Calculated properties

Q: What does ωB97M-V/SMD//B3LYP-D4 give for the first transition state for Zr-O bond cleavage by HF with H3O⁺ in the ZrO2 cluster model Zr(OH)F2-OZr(OH)3 in water (3 further explicit waters, etchant at 1 mol/L, its parts already together, a path on which the metal first binds the new group; at this point: Zr-F forms)?
A: The Zr-O Wiberg bond order (bond to the leaving group) is 0.95, the central Zr atomic charge (IAO) is 1.84 e, the partial charge on the leaving oxygen from intrinsic atomic orbital analysis is -0.79 e and the bond order (Wiberg) of the nascent Zr–F bond is 0.17.

Task: estimate the ωB97M-V/SMD//B3LYP-D4 result for the second activated complex formed when an aqueous HF2⁻ ion cleaves the zirconium–oxygen bond of the ZrO2 model compound ZrF3-OZr(OH)3 (3 further explicit waters, etchant at 1 mol/L, a path on which the metal first binds the new group; at this point: Zr-F forms and Zr-O breaks).
Answer: Zr-O Wiberg bond order (bond to the leaving group) 0.78, central Zr atomic charge (IAO) 1.82 e, partial charge on the leaving oxygen from intrinsic atomic orbital analysis -0.84 e and bond order (Wiberg) of the nascent Zr–F bond 0.10